| Formula | Space group | Case | Method | Remark | Shortest Cl-B distance [Å] | Distance of Cl from the nearest ideal B site (a vacated one) [Å] |
|---|---|---|---|---|---|---|
| NbB2 (niobium boride) | P6/mmm, no. 191 | Cl bound to the B vacancy, Cl in 1-fold B coordination | r2SCAN | the real crystal is probably full of vacancies, unlike this ideal one | 1.75 | 0.62 |